Calculated properties

[HSE06 on r2SCAN geometries] amorphous InGaZnO4, O atom (neighbours Zn at 1.95 Å (which has 3 O), Zn at 1.98 Å (4 O), In at 2.15 Å (6 O), In at 2.34 Å (6 O); 2.83 Å from the defect) at an O vacancy holding one H (charge 0; as H on metal; the missing O was bonded to 1 In, 1 Ga and 1 Zn; nearest metals In at 1.9 Å, Zn at 2.0 Å, Ga at 2.3 Å, In at 2.8 Å and In at 3.5 Å) (remark: not checked against measurements; a learned potential made the glass; it may ionize in a larger cell; this form is never the stable one in HSE06): one-third of the trace of the ¹⁷O hyperfine tensor = -52.3 MHz, principal ¹⁷O hyperfine coupling constant of smallest magnitude = -42.9 MHz, principal value of A(¹⁷O) with the second-largest magnitude = -43.0 MHz, ¹⁷O hyperfine principal value (largest in magnitude) = -71.1 MHz